With harmonic transition-state theory on RPBE//rev-vdW-DF2, we obtain for SiH<sub>3</sub>Cl* → SiH<sub>3</sub>* + Cl* on NiSi(111), Ni/Si termination, 1.9 OCH(CH3)CH2NMe2 per nm² precoverage (1.54 nm² cell, dmap: 1-dimethylamino-2-propoxide) (remark: the layer has a lower arrangement that the search missed; the barrier may be too low, as DFT didn't follow the whole path; the reactant is unbound in this method, so this means little) a log₁₀ of the forward rate constant k<sub>f</sub> (s⁻¹) at 200 °C of 9.9, a log₁₀ of the forward rate constant k<sub>f</sub> (s⁻¹) at 300 °C of 10.3 and a log₁₀ of the forward rate constant k<sub>f</sub> (s⁻¹) at 400 °C of 10.6. With harmonic transition-state theory on RPBE//rev-vdW-DF2, we obtain for the reaction MoCp(CO)2(NO)* + O* → MoCp(CO)(NO)* + CO2* on Mo(110) precovered with 11.4 O per nm² (cell cross-section 1.75 nm^2) (remark: the layer rearranges into a higher form than its reference, and a lower one may exist; the layer rearranges into a lower form than its reference; the layer has a lower arrangement that the search missed; may be too fast, as any rise to the separated fragments isn't counted) a log10 of the forward reaction rate per site in s⁻¹ at unit coverages and 200 °C of -3.8, a log10 of the forward reaction rate per site in s⁻¹ at unit coverages and 300 °C of -0.7 and a log10 of the forward reaction rate per site in s⁻¹ at unit coverages and 400 °C of 1.4. With harmonic transition-state theory on rev-vdW-DF2, we obtain for the dissociation of adsorbed AlCl3 into adsorbed AlCl2 and Cl on the F-covered, Al-terminated Al3Ti(110) surface (15.0 F nm⁻²) (in-plane cell area 1.4 nm²) (remark: this method missed its lab check on clean surfaces' barriers; the surface itself rearranges; the layer rearranges into a lower form than its reference; an adsorbed state may be short-lived; the saddle has no imaginary mode on a rigid slab; counts from the reactant's rearranged layer; may include a further rebuilding of the surface; may be too fast, as any rise to the separated fragments isn't counted) a log₁₀ of the forward rate constant k<sub>f</sub> (s⁻¹) at 200 °C of 5.9, a log₁₀ of the forward rate constant k<sub>f</sub> (s⁻¹) at 300 °C of 7.0 and a log₁₀ of the forward rate constant k<sub>f</sub> (s⁻¹) at 400 °C of 7.8. Calculations on the surface reaction CH<sub>3</sub>CH<sub>2</sub>OH* → CH<sub>3</sub>CHOH* + H* over Ru(0001) in the presence of 2.5 adsorbed acac groups per nm² (1.59 nm² cell, acac: acetylacetonate) with harmonic transition-state theory on RPBE//rev-vdW-DF2 (remark: the reactant is unbound in this method, so this means little) yield a log₁₀ of the forward rate constant k<sub>f</sub> (s⁻¹) at 200 °C of 5.3, a log₁₀ of the forward rate constant k<sub>f</sub> (s⁻¹) at 300 °C of 6.7 and a log₁₀ of the forward rate constant k<sub>f</sub> (s⁻¹) at 400 °C of 7.6. Calculations on the reaction Rh(hfac)(CO)2* → Rh(CO)2* + hfac* on Rh(211) precovered with 10.1 H per nm² (1.78 nm² cell, hfac: hexafluoroacetylacetonate) with harmonic transition-state theory on rev-vdW-DF2 (remark: this method missed its lab check on clean surfaces' barriers; the barrier may be far too high, as the path may not begin at the reactant's lowest pose; DFT didn't follow the whole path; may be too fast, as any rise to the separated fragments isn't counted) yield a log₁₀ of the forward rate constant k<sub>f</sub> (s⁻¹) at 200 °C of 2.7, a log₁₀ of the forward rate constant k<sub>f</sub> (s⁻¹) at 300 °C of 4.6, a log₁₀ of the forward rate constant k<sub>f</sub> (s⁻¹) at 400 °C of 6.0 and a log10(s<sub>r</sub>) at 300 °C, with s<sub>r</sub> the reactive sticking coefficient without blocking by the layer of 0.0. With harmonic transition-state theory on RPBE//rev-vdW-DF2, we obtain for the reaction MoH2Cp2* → MoH2(cyclo[CCHCHCHCH])(Cp)* + H* on Mo/N-terminated β-Mo2N(001) (remark: an adsorbate's ring lies on the surface, and has nearly left its metal; it probably has a faster way to split) a log₁₀ of the forward rate constant k<sub>f</sub> (s⁻¹) at 200 °C of 7.0, a log₁₀ of the forward rate constant k<sub>f</sub> (s⁻¹) at 300 °C of 7.9, a log₁₀ of the forward rate constant k<sub>f</sub> (s⁻¹) at 400 °C of 8.6 and a log10 of the site-normalized backward rate constant in s⁻¹ at unit coverages, 300 °C of 4.8. With harmonic transition-state theory on optB88-vdW//rev-vdW-DF2, we obtain for the reaction CH3CNH* → CH2CNH* + H* on Pt(111) (remark: the same calculation in rev-vdW-DF2 missed its lab check on barriers) a log₁₀ of the forward rate constant k<sub>f</sub> (s⁻¹) at 200 °C of -1.2, a log₁₀ of the forward rate constant k<sub>f</sub> (s⁻¹) at 300 °C of 1.1, a log₁₀ of the forward rate constant k<sub>f</sub> (s⁻¹) at 400 °C of 2.8 and a log10 of the site-normalized backward rate constant in s⁻¹ at unit coverages, 300 °C of 6.4. With harmonic transition-state theory on rev-vdW-DF2, we obtain for N(CH<sub>3</sub>)<sub>2</sub> ligand loss, Al(N(CH<sub>3</sub>)<sub>2</sub>)2(C5H4Et)(ads) → Al(N(CH<sub>3</sub>)<sub>2</sub>)(C5H4Et)(ads) + N(CH<sub>3</sub>)<sub>2</sub>(ads), on the Al-terminated RuAl(100) surface (remark: this method missed its lab check on barriers; an adsorbate's ring lies on the surface, and has nearly left its metal) a log₁₀ of the forward rate constant k<sub>f</sub> (s⁻¹) at 200 °C of 4.2, a log₁₀ of the forward rate constant k<sub>f</sub> (s⁻¹) at 300 °C of 5.8 and a log₁₀ of the forward rate constant k<sub>f</sub> (s⁻¹) at 400 °C of 7.0. With harmonic transition-state theory on optB88-vdW//rev-vdW-DF2, we obtain for the reaction Ni(iPr-amd)2* → Ni(CH3CH(CH3)NC(CH3)NC(CH3)CH3)(iPr-amd)* + H* on Al/Ni-terminated NiAl(110) precovered with 21.9 Ni per nm² (1.64 nm² cell, iPr-amd: N,N'-diisopropylacetamidinate) (remark: the same calculation in rev-vdW-DF2 missed its lab check on clean surfaces' barriers; the program warned about an electronic state; may be too fast, as any rise to the separated fragments isn't counted) a log₁₀ of the forward rate constant k<sub>f</sub> (s⁻¹) at 200 °C of 1.3, a log₁₀ of the forward rate constant k<sub>f</sub> (s⁻¹) at 300 °C of 3.3 and a log₁₀ of the forward rate constant k<sub>f</sub> (s⁻¹) at 400 °C of 4.8. Calculations on the reaction Ir(C2H4)2(Cp)* → Ir(C2H4)2* + (Cp)* on Ir(111) precovered with 5.0 O per nm² (cell cross-section 1.61 nm^2) with harmonic transition-state theory on optB88-vdW//rev-vdW-DF2 (remark: the same calculation in rev-vdW-DF2 missed its lab check on clean surfaces' barriers; the saddle is mainly another motion than the bond's breaking; may be too fast, as any rise to the separated fragments isn't counted) yield a log₁₀ of the forward rate constant k<sub>f</sub> (s⁻¹) at 200 °C of 1.1, a log₁₀ of the forward rate constant k<sub>f</sub> (s⁻¹) at 300 °C of 2.9 and a log₁₀ of the forward rate constant k<sub>f</sub> (s⁻¹) at 400 °C of 4.3. Calculations on dissociation of adsorbed SiH<sub>3</sub>Cl into SiH<sub>3</sub>* and Cl* on Si-terminated MoSi<sub>2</sub>(112) (tetragonal phase) bearing 4.0 N(CH<sub>3</sub>)<sub>2</sub> per nm² (cell cross-section 1.24 nm^2) with harmonic transition-state theory on rev-vdW-DF2 (remark: this method missed its lab check on clean surfaces' barriers; the barrier may be too low, as DFT didn't follow the whole path) yield a log₁₀ of the forward rate constant k<sub>f</sub> (s⁻¹) at 200 °C of -3.3, a log₁₀ of the forward rate constant k<sub>f</sub> (s⁻¹) at 300 °C of -0.6, a log₁₀ of the forward rate constant k<sub>f</sub> (s⁻¹) at 400 °C of 1.3 and a log10(s<sub>r</sub>) at 300 °C, with s<sub>r</sub> the reactive sticking coefficient without blocking by the layer of -13.5. With harmonic transition-state theory on r2SCAN+rVV10//rev-vdW-DF2, we obtain for CH<sub>3</sub>NH* → CH<sub>3</sub>N* + H* on Al/Cu-terminated η2-CuAl(001) (axes b < c < a) (remark: the same calculation in rev-vdW-DF2 missed its lab check on barriers) a log₁₀ of the forward rate constant k<sub>f</sub> (s⁻¹) at 200 °C of -1.2, a log₁₀ of the forward rate constant k<sub>f</sub> (s⁻¹) at 300 °C of 1.4, a log₁₀ of the forward rate constant k<sub>f</sub> (s⁻¹) at 400 °C of 3.3 and a log10 of the site-normalized backward rate constant in s⁻¹ at unit coverages, 300 °C of 7.1. With harmonic transition-state theory on optB88-vdW//rev-vdW-DF2, we obtain for SiFCH3* → SiCH3* + F* on Si/Ti-terminated Ti5Si3(0001) (remark: the same calculation in rev-vdW-DF2 missed its lab check on barriers; the program warned about an electronic state; the barrier may be too low, as DFT didn't follow the whole path) a log₁₀ of the forward rate constant k<sub>f</sub> (s⁻¹) at 200 °C of 11.5, a log₁₀ of the forward rate constant k<sub>f</sub> (s⁻¹) at 300 °C of 11.7, a log₁₀ of the forward rate constant k<sub>f</sub> (s⁻¹) at 400 °C of 11.9 and a log10 of the site-normalized backward rate constant in s⁻¹ at unit coverages, 300 °C of 4.0. With harmonic transition-state theory on rev-vdW-DF2, we obtain for the reaction CoH(PF3)4* → Co(PF3)4* + H* on Si-terminated CoSi2(111) precovered with 8.1 H per nm² (1.49 nm² cell) (remark: this method missed its lab check on clean surfaces' barriers; the layer has a lower arrangement that the search missed; may be too fast, as any rise to the separated fragments isn't counted) a log₁₀ of the forward rate constant k<sub>f</sub> (s⁻¹) at 200 °C of 10.6, a log₁₀ of the forward rate constant k<sub>f</sub> (s⁻¹) at 300 °C of 11.1, a log₁₀ of the forward rate constant k<sub>f</sub> (s⁻¹) at 400 °C of 11.4 and a log10(s<sub>r</sub>) at 300 °C, with s<sub>r</sub> the reactive sticking coefficient without blocking by the layer of -0.6. Calculations on the reaction Hf(N(CH3)2)3(NH3)(Cp)* → Hf(N(CH3)2)3(Cp)* + NH3* on Hf/N-terminated HfN(100) with harmonic transition-state theory on RPBE//rev-vdW-DF2 yield a log₁₀ of the forward rate constant k<sub>f</sub> (s⁻¹) at 200 °C of 10.3, a log₁₀ of the forward rate constant k<sub>f</sub> (s⁻¹) at 300 °C of 10.8, a log₁₀ of the forward rate constant k<sub>f</sub> (s⁻¹) at 400 °C of 11.1 and a log10 of the site-normalized backward rate constant in s⁻¹ at unit coverages, 300 °C of 6.7. With harmonic transition-state theory on RPBE//rev-vdW-DF2, we obtain for the reaction AlH3(N(CH3)3)* → AlH2(N(CH3)3)* + H* on Al/Rh-terminated RhAl(110) precovered with 3.0 PF3 per nm² (1.01 nm² cell) (remark: may be too fast, as any rise to the separated fragments isn't counted) a log₁₀ of the forward rate constant k<sub>f</sub> (s⁻¹) at 200 °C of 12.6, a log₁₀ of the forward rate constant k<sub>f</sub> (s⁻¹) at 300 °C of 12.7, a log₁₀ of the forward rate constant k<sub>f</sub> (s⁻¹) at 400 °C of 12.7 and a log10(s<sub>r</sub>) at 300 °C, with s<sub>r</sub> the reactive sticking coefficient without blocking by the layer of 0.0. Calculations on the reaction ZrF4* + Al* → ZrF3* + AlF* on Al-terminated D023-ZrAl3(110) with harmonic transition-state theory on RPBE//rev-vdW-DF2 (remark: the saddle is only one stage's, and another may be higher; DFT didn't follow the whole path) yield a log10 of the forward reaction rate per site in s⁻¹ at unit coverages and 200 °C of -0.4, a log10 of the forward reaction rate per site in s⁻¹ at unit coverages and 300 °C of 1.9, a log10 of the forward reaction rate per site in s⁻¹ at unit coverages and 400 °C of 3.6 and a log10 of the site-normalized backward rate constant in s⁻¹ at unit coverages, 300 °C of 6.6. Calculations on the surface reaction Cu(hfac)(cod)* -> Cu(cyclo[CH<sub>2</sub>CH<sub>2</sub>CHCHCH<sub>2</sub>CHCHCH])(hfac)* + H* over the Al-terminated (001) surface of θ-phase CuAl<sub>2</sub> precovered with 3.8 C<sub>2</sub>H<sub>5</sub> per nm² (1.83 nm² cell, cod: 1,5-cyclooctadiene, hfac: hexafluoroacetylacetonate) with harmonic transition-state theory on optB88-vdW//rev-vdW-DF2 (remark: the same calculation in rev-vdW-DF2 missed its lab check on clean surfaces' barriers; the layer rearranges into a higher form than its reference, and a lower one may exist; an adsorbed state may be short-lived; it may split as it lands; the surface itself rearranges; may be too fast, as any rise to the separated fragments isn't counted) yield a log₁₀ of the forward rate constant k<sub>f</sub> (s⁻¹) at 200 °C of 1.2, a log₁₀ of the forward rate constant k<sub>f</sub> (s⁻¹) at 300 °C of 3.3 and a log₁₀ of the forward rate constant k<sub>f</sub> (s⁻¹) at 400 °C of 4.8. With harmonic transition-state theory on optB88-vdW//rev-vdW-DF2, we obtain for cyclo[CH(CH<sub>2</sub>CH<sub>3</sub>)CH<sub>2</sub>CH<sub>2</sub>CH<sub>2</sub>CH<sub>2</sub>]* → cyclo[C(CH<sub>2</sub>CH<sub>3</sub>)CH<sub>2</sub>CH<sub>2</sub>CH<sub>2</sub>CH<sub>2</sub>]* + H* on the Al-terminated (10-11) surface of Ni<sub>2</sub>Al<sub>3</sub> (remark: the same calculation in rev-vdW-DF2 missed its lab check on barriers) a log₁₀ of the forward rate constant k<sub>f</sub> (s⁻¹) at 200 °C of -2.9, a log₁₀ of the forward rate constant k<sub>f</sub> (s⁻¹) at 300 °C of -0.2, a log₁₀ of the forward rate constant k<sub>f</sub> (s⁻¹) at 400 °C of 1.7, a log10 of the site-normalized backward rate constant in s⁻¹ at unit coverages, 300 °C of -2.8 and a common logarithm of the reaction probability per molecule striking the surface from the gas at 300 °C of -10.9. Calculations on the reaction AlH3(N(CH3)3)* → AlH2(N(CH3)3)* + H* on Al/Ir-terminated IrAl(110) precovered with 2.9 PF3 per nm² (1.02 nm² cell) with harmonic transition-state theory on optB88-vdW//rev-vdW-DF2 (remark: the same calculation in rev-vdW-DF2 missed its lab check on clean surfaces' barriers; a bond is so stretched that an adsorbate may be little more than its pieces; it may split as it lands; may be too fast, as any rise to the separated fragments isn't counted) yield a log₁₀ of the forward rate constant k<sub>f</sub> (s⁻¹) at 200 °C of 10.7, a log₁₀ of the forward rate constant k<sub>f</sub> (s⁻¹) at 300 °C of 11.1 and a log₁₀ of the forward rate constant k<sub>f</sub> (s⁻¹) at 400 °C of 11.4. With harmonic transition-state theory on r2SCAN+rVV10//rev-vdW-DF2, we obtain for the dissociation of SiBr<sub>2</sub>Cl* into SiBrCl* and Br* on the Si-terminated HfSi(210) surface (lattice parameters b < c < a) (remark: the same calculation in rev-vdW-DF2 missed its lab check on barriers) a log₁₀ of the forward rate constant k<sub>f</sub> (s⁻¹) at 200 °C of 11.7, a log₁₀ of the forward rate constant k<sub>f</sub> (s⁻¹) at 300 °C of 11.8, a log₁₀ of the forward rate constant k<sub>f</sub> (s⁻¹) at 400 °C of 12.0 and a log10 of the site-normalized backward rate constant in s⁻¹ at unit coverages, 300 °C of 9.0.